DFT results

| compound | symmetry | functional | ΔH_mix relative to AuBiOS (Cmme) and AuBiOSe (Cmme) [meV per atom] |
|---|---|---|---|
| Au2Bi2O2SeS | Imma | DFT-PBEsol | 5.628 |